Relaxed structures from a DFT study of these cases:
- a Si vacancy with added 4 H near the interface of Si3N4 on Si(001)
- a Si vacancy near the interface of Si3N4 on Si(001)

They can include metastable forms and reference structures, such as a clean host or a free molecule. Learned potentials proposed many of the starting structures, and made any amorphous part.

A periodic cell (H22N72Si162, charge +2), relaxed in r2SCAN:
256
Lattice="11.5491 0 0 0 11.5491 0 0.5542 0.4135 28.1478" pbc="T T T"
N 6.862 3.529 0.024
N 11.404 5.034 0.089
Si 6.57 8.956 0.058
N 6.562 10.644 0.125
H 0.104 6 0.266
N 4.042 3.934 0.46
N 4.161 0.229 0.572
Si 9.719 0.462 0.797
Si 9.93 4.558 0.984
Si 9.726 8.468 0.976
Si 2.485 3.462 1.145
Si 5.644 3.796 1.211
Si 2.555 11.521 1.238
Si 2.815 7.725 1.315
Si 5.648 11.418 1.415
Si 5.209 7.832 1.543
Si 9.974 2.369 2.217
Si 2.128 5.661 2.329
Si 9.774 6.392 2.373
Si 5.886 5.805 2.499
Si 9.634 10.21 2.481
Si 5.997 1.917 2.576
Si 2.166 9.635 2.567
Si 2.272 1.805 2.703
Si 5.716 9.677 2.926
Si 8.041 2.158 3.718
Si 0.192 6.049 3.684
Si 0.206 2.142 3.783
Si 7.873 6.045 3.757
Si 0.103 9.881 3.756
Si 3.966 5.765 3.873
Si 7.826 9.845 3.945
Si 4.15 1.924 4.051
Si 3.838 9.728 4.213
Si 0.187 4.106 5.094
Si 7.931 4.077 5.102
Si 0.175 7.917 5.117
Si 0.167 0.217 5.186
Si 7.895 0.265 5.218
Si 7.851 7.878 5.223
Si 4.048 3.923 5.289
Si 3.948 7.689 5.301
Si 4.004 0.114 5.486
Si 2.063 4.024 6.547
Si 6.022 4.026 6.542
Si 9.832 4.055 6.494
Si 9.816 7.841 6.516
Si 9.811 0.172 6.591
Si 2.02 7.834 6.594
Si 5.928 7.826 6.578
Si 2.012 0.193 6.68
Si 6.013 0.177 6.674
Si 9.815 2.154 7.894
Si 2.053 5.923 7.942
Si 5.966 5.923 7.94
Si 9.817 5.944 7.91
Si 9.811 9.738 7.911
Si 2.037 2.149 7.969
Si 5.978 2.143 7.961
Si 5.971 9.738 7.951
Si 2.063 9.75 7.954
Si 4.007 2.152 9.272
Si 7.913 2.153 9.289
Si 11.685 2.154 9.33
Si 4.006 5.939 9.265
Si 7.891 5.938 9.28
Si 11.709 5.917 9.316
Si 7.896 9.703 9.295
Si 11.708 9.72 9.322
Si 4.015 9.753 9.279
Si 4.015 0.17 10.549
Si 7.929 0.153 10.52
Si 11.692 0.157 10.571
Si 3.995 4.06 10.67
Si 7.882 4.074 10.691
Si 11.715 4.062 10.735
Si 4.011 7.826 10.678
Si 7.883 7.795 10.717
Si 11.715 7.796 10.729
Si 5.992 0.185 11.803
Si 2.079 0.187 11.877
Si 9.794 11.664 11.938
Si 5.915 4.095 12.019
Si 2.113 4.087 12.094
Si 9.79 4.069 12.075
Si 2.12 7.78 12.103
Si 5.913 7.768 12.077
Si 9.794 7.764 12.102
Si 6.003 2.075 13.16
Si 9.769 2.053 13.24
Si 1.998 9.845 13.249
Si 6.072 9.855 13.179
Si 1.994 2.069 13.259
Si 9.796 9.753 13.326
Si 2.139 5.916 13.647
Si 5.867 5.888 13.6
Si 9.795 5.9 13.591
H 4.851 2.009 14.08
H 3.066 2.032 14.278
Si 4.062 9.827 14.291
Si 7.854 2.006 14.518
Si 11.651 2.021 14.571
Si 7.882 9.718 14.675
Si 11.69 9.768 14.71
Si 7.81 5.829 14.925
Si 11.745 5.916 14.997
H 3.99 11.332 15.112
Si 4.017 6.003 15.21
H 4.223 1.933 15.95
Si 7.867 11.707 15.908
Si 4.123 8.319 16.008
Si 11.613 11.728 15.995
Si 7.834 3.725 16.072
Si 11.701 3.777 16.091
Si 7.785 7.85 16.141
Si 11.816 7.976 16.242
Si 4.041 0.565 16.505
H 9.599 9.802 17.14
Si 9.679 0.673 17.313
Si 9.774 3.145 17.302
Si 9.733 8.316 17.326
Si 2.307 8.72 17.386
Si 1.89 0.27 17.455
Si 3.969 4.265 17.471
Si 5.955 8.547 17.468
Si 6.145 11.679 17.476
Si 6.207 3.205 17.716
Si 1.722 3.298 17.796
N 6.165 10.112 18.242
N 2.058 10.269 18.267
N 6.379 1.541 18.507
N 1.522 1.643 18.533
N 2.752 7.442 18.512
N 5.634 7.353 18.692
H 6.389 6.69 18.848
N 9.787 3.996 18.89
H 11.569 7.197 18.881
N 6.691 4.346 18.98
N 1.26 4.551 18.953
H 6.906 10.052 18.957
N 3.997 5.045 19.252
Si 4.157 6.867 19.372
Si 1.335 7.347 19.524
N 11.103 9.903 19.475
Si 9.897 11.165 19.451
Si 9.796 8.721 19.637
Si 8.244 4.075 19.727
Si 11.281 4.256 19.795
Si 1.214 10.163 19.819
Si 0.726 1.368 20.121
N 8.713 10.078 20.139
Si 5.399 4.265 20.188
N 10.619 0.872 20.303
Si 6.458 1.671 20.269
Si 2.388 4.886 20.272
H 9.996 1.638 20.545
N 1.638 8.736 20.529
N 7.835 2.634 20.668
N 5.111 2.683 20.689
N 0.493 2.945 20.686
N 1.727 6.344 20.801
N 1.565 11.537 20.838
H 4.03 10.316 20.855
N 9.281 7.764 20.999
H 6.133 8.677 21.034
N 8.393 5.062 21.131
N 4.128 7.128 21.126
N 10.945 5.086 21.294
N 6.004 0.548 21.522
Si 2.567 7.735 21.524
N 5.757 5.128 21.609
H 6.519 5.794 21.551
Si 8.342 9.213 21.635
Si 9.597 6.17 21.72
N 3.11 4.373 21.758
N 6.615 9.201 21.761
N 3.992 10.398 21.873
Si 8.311 3.603 22.046
Si 11.252 3.512 22.085
Si 4.891 1.778 22.169
Si 4.278 5.705 22.21
Si 2.656 11.468 22.247
N 3.175 1.575 22.349
Si 5.702 10.559 22.319
N 9.795 2.793 22.414
H 11.598 8.81 22.544
Si 2.517 3.104 22.828
H 11.033 11.569 22.807
N 11.315 7.975 23.047
N 2.429 8.079 23.108
N 0.839 3.051 23.226
N 8.975 9.54 23.245
N 9.307 6.422 23.445
N 7.992 3.811 23.743
N 5.452 2.029 23.812
N 2.112 10.834 23.813
N 10.905 11.523 23.817
N 8.233 0.944 23.861
Si 9.112 2.412 23.937
N 4.235 5.949 23.9
Si 1.116 7.429 23.933
Si 9.834 8.088 23.856
N 6.062 10.819 24.013
N 1.376 5.784 24.067
H 4.457 7.92 24.24
Si 9.242 11.084 24.194
N 3.114 3.54 24.345
Si 2.685 9.243 24.329
Si 6.6 0.877 24.453
H 0.619 5.272 24.518
Si 8.404 5.333 24.511
Si 2.838 5.205 24.745
N 4.32 8.823 24.684
Si 0.813 11.541 24.783
Si 11.995 2.744 24.852
N 7.054 6.31 24.891
Si 5.509 5.648 25.022
N 10.291 2.509 25.093
Si 4.482 2.798 25.069
N 1.418 8.428 25.324
Si 5.572 9.764 25.305
N 1.314 1.488 25.528
N 10.113 8.402 25.568
N 5.248 4.146 25.784
N 11.961 4.096 25.895
N 8.82 10.84 25.864
N 9.131 4.89 26.03
N 6.584 1.011 26.19
N 11.908 10.711 26.152
N 3.935 1.738 26.31
Si 10.325 3.73 26.268
N 6.991 8.844 26.287
Si 11.681 9.035 26.275
Si 8.83 9.229 26.367
N 2.823 5.339 26.477
Si 6.775 7.083 26.455
N 4.747 10.582 26.52
N 5.196 6.525 26.564
Si 2.318 1.72 26.945
Si 5.043 0.636 27.003
H 4.05 10.039 27.013
Si 8.01 11.944 27.039
Si 4.45 5.066 27.071
Si 1.425 4.582 27.161
H 10.301 3.26 27.65
Si 8.588 5.085 27.697
N 7.795 6.585 27.697
Si 12.009 11.079 27.832
N 9.044 1.341 27.898
N 2.063 3.186 27.935
H 2.992 8.324 28.031
N 11.616 9.247 28.036
N 2.047 11.888 27.994
H 7.761 2.976 28.119
H 8.384 7.314 28.089
N 8.851 9.003 28.073

A periodic cell (H22N72Si162, charge +2), relaxed in r2SCAN:
256
Lattice="11.5491 0 0 0 11.5491 0 0.5542 0.4135 28.1478" pbc="T T T"
N 6.875 3.536 0.028
Si 6.568 8.958 0.026
N 11.424 5.016 0.114
N 6.581 10.649 0.132
H 0.086 6.001 0.235
N 4.046 3.922 0.464
N 4.168 0.226 0.577
Si 9.731 0.444 0.791
Si 9.724 8.469 0.949
Si 9.932 4.549 0.967
Si 2.49 3.446 1.133
Si 5.648 3.797 1.205
Si 2.56 11.523 1.229
Si 2.817 7.727 1.314
Si 5.657 11.417 1.407
Si 5.215 7.839 1.53
Si 9.969 2.361 2.231
Si 2.132 5.663 2.336
Si 9.77 6.391 2.377
Si 5.885 5.81 2.495
Si 9.635 10.187 2.495
Si 6.002 1.92 2.579
Si 2.165 9.631 2.575
Si 2.275 1.807 2.713
Si 5.717 9.67 2.928
Si 8.041 2.159 3.729
Si 0.192 6.042 3.68
Si 0.212 2.143 3.787
Si 7.873 6.045 3.756
Si 0.101 9.883 3.757
Si 3.971 5.764 3.877
Si 7.819 9.853 3.95
Si 4.156 1.929 4.052
Si 3.838 9.741 4.214
Si 0.186 4.111 5.112
Si 7.931 4.082 5.115
Si 0.173 7.919 5.125
Si 0.168 0.222 5.195
Si 7.899 0.271 5.229
Si 7.852 7.879 5.229
Si 4.049 3.926 5.303
Si 3.96 7.689 5.308
Si 4.009 0.117 5.497
Si 9.834 4.058 6.508
Si 9.813 7.848 6.517
Si 9.813 0.177 6.596
Si 2.068 4.029 6.562
Si 6.027 4.03 6.557
Si 2.022 7.847 6.595
Si 5.934 7.835 6.588
Si 2.014 0.201 6.684
Si 6.017 0.182 6.681
Si 9.818 2.152 7.908
Si 9.823 5.956 7.918
Si 9.812 9.748 7.914
Si 2.04 2.15 7.982
Si 5.98 2.142 7.973
Si 2.06 5.934 7.952
Si 5.967 5.929 7.954
Si 5.975 9.748 7.963
Si 2.071 9.763 7.961
Si 4.012 2.153 9.282
Si 7.917 2.153 9.301
Si 11.687 2.151 9.341
Si 11.712 5.937 9.328
Si 4.01 5.96 9.279
Si 7.904 5.964 9.286
Si 7.902 9.711 9.301
Si 11.702 9.718 9.318
Si 4.02 9.759 9.288
Si 7.921 11.703 10.539
Si 4.014 0.174 10.563
Si 11.692 11.698 10.571
Si 4.003 4.067 10.665
Si 7.9 4.086 10.678
Si 11.728 4.066 10.733
Si 4.017 7.845 10.695
Si 7.875 7.819 10.732
Si 11.737 7.819 10.744
Si 5.986 0.175 11.832
Si 2.067 11.704 11.883
Si 9.796 11.664 11.947
Si 5.942 4.129 11.993
Si 2.124 4.092 12.092
Si 9.801 4.074 12.079
Si 2.129 7.824 12.129
Si 5.918 7.825 12.099
Si 9.801 7.781 12.102
Si 6.013 2.108 13.123
Si 1.983 2.055 13.222
Si 9.768 2.055 13.25
Si 9.802 9.761 13.342
Si 2.076 9.86 13.322
Si 5.989 9.874 13.258
Si 2.157 5.935 13.62
Si 5.874 5.916 13.569
Si 9.805 5.916 13.583
H 4.809 2.104 13.971
H 3.078 1.935 14.202
Si 7.838 2.01 14.525
Si 11.667 2.022 14.578
Si 4.059 10.083 14.561
Si 7.865 9.735 14.672
Si 11.714 9.781 14.713
Si 7.812 5.84 14.913
Si 11.765 5.923 14.984
Si 4.032 6.006 15.17
H 3.904 3.228 15.441
H 4.301 1.498 15.565
Si 7.849 11.71 15.92
Si 4.145 8.292 15.977
Si 11.636 11.734 16.011
Si 7.854 3.737 16.069
Si 11.716 3.791 16.086
Si 7.788 7.859 16.135
Si 11.845 7.98 16.238
Si 4.061 11.764 16.238
Si 3.979 3.976 16.728
H 9.607 9.792 17.12
Si 9.683 0.683 17.287
Si 9.793 3.16 17.28
Si 9.749 8.306 17.311
Si 1.99 0.258 17.417
Si 2.366 8.697 17.404
Si 5.941 8.525 17.489
Si 6.067 11.659 17.461
Si 6.166 3.224 17.658
Si 1.804 3.34 17.749
N 6.168 10.099 18.241
N 2.087 10.258 18.259
N 6.302 1.548 18.468
N 1.618 1.659 18.483
N 2.775 7.447 18.547
H 6.357 6.594 18.747
N 5.665 7.34 18.722
N 9.805 4.003 18.868
N 6.657 4.34 18.95
N 1.322 4.55 18.946
H 11.591 7.198 18.9
H 6.901 10.043 18.961
N 4.017 5.102 19.439
Si 4.183 6.836 19.409
N 11.125 9.899 19.449
Si 9.922 11.163 19.412
Si 1.359 7.344 19.547
Si 9.819 8.72 19.62
Si 8.232 4.074 19.677
Si 11.327 4.259 19.764
Si 1.237 10.16 19.803
Si 0.781 1.38 20.059
N 8.742 10.084 20.127
N 10.666 0.885 20.223
Si 6.432 1.691 20.231
Si 5.375 4.305 20.195
Si 2.467 4.902 20.273
H 10.044 1.666 20.405
N 7.837 2.626 20.62
N 1.641 8.745 20.553
N 5.114 2.707 20.7
N 0.511 2.938 20.662
N 1.753 6.346 20.824
N 1.59 11.547 20.812
H 4.01 10.257 20.873
N 9.298 7.767 20.988
N 8.399 5.056 21.089
H 6.12 8.641 21.075
N 4.168 7.183 21.181
N 10.957 5.078 21.273
N 6.002 0.565 21.511
Si 2.592 7.74 21.532
H 6.524 5.801 21.601
Si 8.349 9.218 21.606
N 5.787 5.109 21.669
Si 9.6 6.158 21.683
N 6.624 9.218 21.746
N 3.096 4.383 21.817
N 3.994 10.4 21.885
Si 8.308 3.597 21.999
Si 11.256 3.498 22.051
Si 4.891 1.798 22.157
Si 4.292 5.713 22.215
Si 2.66 11.48 22.232
Si 5.706 10.575 22.294
N 3.177 1.581 22.365
N 9.793 2.785 22.386
H 11.605 8.769 22.483
Si 2.511 3.112 22.839
H 11.037 11.574 22.8
N 11.317 7.977 23.047
N 2.424 8.081 23.119
N 0.827 3.047 23.223
N 8.973 9.544 23.233
N 9.295 6.424 23.417
N 7.997 3.815 23.712
N 5.45 2.038 23.815
Si 9.828 8.088 23.826
N 2.107 10.841 23.809
N 10.901 11.53 23.81
N 8.23 0.947 23.856
Si 9.11 2.419 23.904
N 4.225 5.953 23.921
Si 1.113 7.431 23.93
N 6.058 10.828 24.006
N 1.363 5.789 24.093
Si 9.238 11.086 24.171
H 4.443 7.925 24.253
Si 2.678 9.25 24.318
Si 6.597 0.886 24.438
N 3.088 3.531 24.38
H 0.595 5.275 24.512
Si 8.395 5.336 24.473
Si 2.831 5.205 24.745
N 4.309 8.826 24.703
Si 11.986 2.743 24.843
Si 0.808 11.54 24.77
N 7.048 6.309 24.89
Si 5.502 5.643 25.018
N 10.278 2.511 25.081
Si 4.476 2.8 25.065
N 1.416 8.431 25.328
Si 5.566 9.775 25.286
N 1.298 1.485 25.535
N 10.107 8.396 25.554
N 5.25 4.14 25.793
N 11.949 4.081 25.913
N 8.826 10.843 25.855
N 9.121 4.901 26.01
N 11.898 10.712 26.146
N 6.592 1.012 26.189
Si 10.306 3.732 26.246
N 3.937 1.731 26.314
N 6.995 8.845 26.287
Si 11.673 9.032 26.253
Si 8.832 9.228 26.346
Si 6.774 7.079 26.446
N 2.821 5.336 26.491
N 4.773 10.577 26.539
N 5.2 6.52 26.58
Si 2.317 1.714 26.929
Si 5.051 0.638 26.994
H 4.034 10.048 26.982
Si 8.019 11.942 27.021
Si 4.45 5.06 27.067
Si 1.427 4.571 27.158
H 10.232 3.28 27.641
Si 8.588 5.096 27.671
N 7.792 6.591 27.701
Si 12.016 11.064 27.819
N 9.054 1.326 27.909
N 2.065 3.174 27.939
H 2.983 8.32 28.034
N 11.62 9.24 28.028
N 2.047 11.884 27.997
H 7.756 2.98 28.099
H 8.394 7.32 28.073
N 8.853 9.008 28.061

A periodic cell (H22N72Si162, charge +2), relaxed in r2SCAN:
256
Lattice="11.5491 0 0 0 11.5491 0 0.5542 0.4135 28.1478" pbc="T T T"
N 6.872 3.538 0.029
Si 6.569 8.958 0.031
N 11.428 5.018 0.106
N 6.589 10.648 0.142
H 0.092 6.002 0.226
N 4.044 3.927 0.462
N 4.171 0.225 0.584
Si 9.735 0.446 0.786
Si 9.939 4.554 0.968
Si 9.725 8.464 0.953
Si 2.489 3.452 1.129
Si 5.645 3.804 1.203
Si 2.563 11.528 1.237
Si 2.817 7.741 1.315
Si 5.662 11.423 1.412
Si 5.213 7.85 1.536
Si 9.973 2.371 2.224
Si 2.133 5.678 2.332
Si 9.774 6.399 2.376
Si 5.884 5.821 2.491
Si 9.636 10.195 2.488
Si 6.002 1.933 2.577
Si 2.165 9.642 2.582
Si 2.276 1.821 2.713
Si 5.718 9.681 2.933
Si 8.042 2.188 3.72
Si 0.196 6.069 3.678
Si 7.872 6.07 3.749
Si 0.214 2.174 3.781
Si 0.1 9.909 3.756
Si 3.971 5.788 3.874
Si 7.82 9.88 3.948
Si 4.157 1.956 4.05
Si 3.838 9.766 4.217
Si 0.188 4.143 5.108
Si 7.932 4.112 5.108
Si 0.175 7.947 5.123
Si 0.17 0.256 5.183
Si 7.898 0.305 5.216
Si 7.854 7.905 5.223
Si 4.051 3.954 5.301
Si 3.964 7.713 5.306
Si 4.01 0.147 5.493
Si 9.833 4.108 6.502
Si 9.812 7.888 6.513
Si 9.813 0.23 6.575
Si 2.07 4.07 6.557
Si 6.029 4.069 6.55
Si 2.026 7.887 6.589
Si 5.938 7.872 6.583
Si 2.013 0.243 6.673
Si 6.021 0.223 6.671
Si 9.816 2.202 7.893
Si 2.063 5.975 7.948
Si 9.819 6.002 7.923
Si 2.074 9.808 7.948
Si 9.816 9.809 7.883
Si 2.04 2.191 7.972
Si 5.983 2.183 7.965
Si 5.971 5.968 7.95
Si 5.981 9.792 7.95
Si 4.013 2.203 9.269
Si 7.92 2.207 9.29
Si 11.683 2.21 9.323
Si 4.015 6.013 9.272
Si 7.897 6.011 9.296
Si 11.715 5.997 9.325
Si 4.025 9.822 9.271
Si 7.918 9.781 9.275
Si 11.695 9.786 9.289
Si 7.927 0.214 10.529
Si 11.69 0.21 10.549
Si 4.019 0.231 10.557
Si 4.002 4.115 10.652
Si 7.891 4.123 10.687
Si 11.721 4.119 10.721
Si 4.021 7.912 10.672
Si 7.897 7.902 10.703
Si 11.725 7.902 10.716
Si 5.995 0.262 11.825
Si 2.061 0.246 11.861
Si 9.804 11.701 11.932
Si 5.924 4.174 12.002
Si 5.941 7.957 12.047
Si 9.803 4.098 12.078
Si 2.121 4.165 12.07
Si 9.805 7.81 12.097
Si 2.115 7.955 12.082
Si 2.005 2.134 13.223
Si 6.024 2.162 13.172
Si 9.801 2.077 13.251
Si 9.8 9.793 13.322
Si 2.092 9.98 13.328
Si 5.968 9.988 13.276
Si 5.94 6.05 13.463
Si 2.11 6.064 13.524
Si 9.813 5.93 13.589
H 4.887 2.076 14.114
H 3.136 2.022 14.169
Si 7.878 2.015 14.529
Si 11.695 2.028 14.588
Si 4.047 10.452 14.588
Si 7.867 9.766 14.657
Si 11.71 9.796 14.69
Si 4.049 6.465 14.84
Si 7.806 5.852 14.909
Si 11.786 5.927 14.988
H 3.971 3.62 15.557
Si 4.134 8.594 15.921
Si 7.846 11.714 15.935
H 4.088 5.595 16.044
Si 11.629 11.721 16.008
Si 7.85 3.729 16.082
Si 11.765 3.776 16.113
Si 7.784 7.877 16.106
Si 11.839 7.988 16.217
Si 4.021 0.517 16.393
Si 4.001 2.866 16.831
H 9.605 9.789 17.139
Si 9.689 0.675 17.307
Si 9.807 3.16 17.284
Si 9.741 8.3 17.302
Si 2.352 8.67 17.397
Si 5.93 8.516 17.455
Si 6.076 11.618 17.509
Si 1.938 11.717 17.478
Si 6.242 3.041 17.722
Si 1.781 3.128 17.822
N 6.166 10.05 18.259
N 2.038 10.181 18.298
N 2.768 7.39 18.502
N 6.474 1.422 18.559
N 1.461 1.508 18.56
H 6.307 6.506 18.589
N 5.635 7.272 18.623
N 9.81 3.966 18.887
H 11.598 7.121 18.867
N 6.673 4.25 18.952
N 1.352 4.415 18.962
H 6.903 9.994 18.977
N 4.033 5.036 19.418
Si 4.177 6.769 19.361
Si 1.363 7.279 19.52
N 11.086 9.868 19.484
Si 9.877 11.13 19.452
Si 9.786 8.684 19.619
Si 8.244 4.028 19.709
Si 11.334 4.193 19.784
Si 1.198 10.094 19.841
Si 0.683 1.285 20.146
N 8.687 10.031 20.116
Si 5.378 4.233 20.18
Si 6.486 1.623 20.296
Si 2.496 4.83 20.254
N 10.575 0.798 20.372
N 1.617 8.665 20.548
H 9.961 1.577 20.593
N 5.127 2.631 20.692
N 7.851 2.602 20.688
N 0.462 2.865 20.699
N 1.772 6.275 20.788
H 4.01 10.209 20.89
N 1.542 11.469 20.872
N 9.291 7.735 20.995
N 8.403 5.036 21.106
N 4.175 7.134 21.147
H 6.086 8.563 21.145
N 10.968 5.048 21.278
Si 2.592 7.673 21.517
N 6.019 0.513 21.56
H 6.533 5.736 21.569
Si 8.331 9.176 21.615
N 5.794 5.047 21.651
Si 9.611 6.132 21.691
N 3.109 4.327 21.81
N 6.609 9.162 21.784
N 3.991 10.364 21.9
Si 8.298 3.597 22.044
Si 11.252 3.482 22.081
Si 4.886 1.751 22.166
Si 4.306 5.665 22.195
Si 5.7 10.527 22.325
Si 2.652 11.433 22.252
N 3.171 1.536 22.373
N 9.786 2.8 22.442
H 11.605 8.74 22.473
Si 2.512 3.072 22.845
H 11.038 11.553 22.808
N 11.317 7.952 23.043
N 2.43 8.044 23.106
N 0.829 3.02 23.241
N 8.974 9.525 23.234
N 9.304 6.401 23.428
N 5.446 2.011 23.821
N 7.978 3.804 23.754
Si 9.831 8.07 23.829
N 2.112 10.806 23.83
N 10.906 11.511 23.819
N 8.229 0.93 23.869
Si 9.098 2.408 23.945
N 4.239 5.923 23.903
Si 1.114 7.4 23.92
N 6.056 10.798 24.03
N 1.369 5.758 24.076
Si 9.241 11.069 24.175
H 4.453 7.899 24.26
Si 2.679 9.211 24.317
Si 6.593 0.86 24.445
N 3.095 3.506 24.379
H 0.608 5.241 24.505
Si 8.401 5.327 24.493
Si 2.84 5.182 24.731
N 4.309 8.798 24.713
Si 0.813 11.516 24.779
Si 11.979 2.718 24.858
N 7.055 6.304 24.899
Si 5.51 5.628 25.013
N 10.271 2.488 25.117
Si 4.482 2.782 25.068
N 1.413 8.396 25.323
Si 5.56 9.75 25.308
N 1.299 1.464 25.545
N 10.108 8.381 25.558
N 5.254 4.127 25.793
N 11.95 4.069 25.912
N 8.831 10.83 25.861
N 9.132 4.898 26.028
N 6.59 0.996 26.195
N 11.911 10.686 26.153
N 3.939 1.718 26.32
Si 10.311 3.725 26.266
N 6.992 8.836 26.299
Si 11.679 9.008 26.256
Si 8.834 9.216 26.351
N 2.823 5.325 26.477
Si 6.771 7.07 26.452
N 5.197 6.51 26.573
N 4.768 10.558 26.558
Si 2.319 1.705 26.934
Si 5.051 0.624 27.001
H 4.022 10.038 27
Si 8.023 11.935 27.023
Si 4.449 5.052 27.059
Si 1.431 4.566 27.152
H 10.257 3.292 27.668
Si 8.59 5.096 27.684
N 7.786 6.587 27.711
Si 12.022 11.05 27.823
N 9.056 1.327 27.905
N 2.067 3.172 27.938
H 2.985 8.34 28.036
N 11.624 9.223 28.034
N 2.049 11.879 28.007
H 7.749 2.981 28.099
H 8.386 7.32 28.082
N 8.854 9.001 28.066
